Formula, Symmetry, System, Functional, Remark, Result
Ru2Al3, "I4/mmm, No. 139", "suspended (001)-oriented film, 0.71 nm in thickness,, 5-atomic-layer slab, both surfaces Al-terminated, unrelaxed spacing of 1.26 Å to the subsurface Ru layer, T = 300 K, transport along [110]", PBEsol + non-self-consistent spin-orbit coupling on rescaled r²SCAN geometries, not checked against measurements, ballistic conductance per width 4.20 G₀/nm; ballistic conductance per cross-sectional area 0.456 ×10¹⁵ S/m²; ratio to the bulk's ballistic conductance per area 0.893; ratio to the bulk's conductivity (at the same constant relaxation time) 1.20
cubic Y2O3, Ia-3, "Si on Y's site, on the Y site with 6 O neighbours at a mean 2.28 Å, net spin 0 μB at charge -1 and 1 μB at charge -2, in a metastable form at charge -1", hybrid DFT (HSE06), "it has rearranged away from the named sites; such barriers missed their lab check, and real ones can be far lower", classical capture barrier from the configuration-coordinate curves (electron capture at charge -1) 0.01 eV; Marcus capture barrier (electron capture at charge -1) 0.01 eV
lead on the nitrogen site in freestanding monolayer h-BN, -, -, r²SCAN+rVV10, depends on the cell's size; not checked against measurements, formation energy when neutral (from fcc Pb and N2 gas) 8.87 eV
α-cristobalite SiO2(101) with a single-silanol density of 4.9 nm⁻², -, "band of the torsion of OH bonded to Hf (mixed with the bend of OH bonded to Hf and Si; one mode per cell) at the reacting site after the step O-HfCl2(OH)* + H2O → O-HfCl(OH)2* + HCl (earlier: HfCl4 binds at O-H and loses Cl as HCl, then H2O replaces the grafted group's Cl with OH, releasing HCl), in-plane cell area of 1.6 nm²", DFT (PBEsol), "not checked against measurements; the product may have lower forms; less sure, as it couples to atoms that were held", "infrared intensity (per cell, field normal to the surface) 40 km/mol"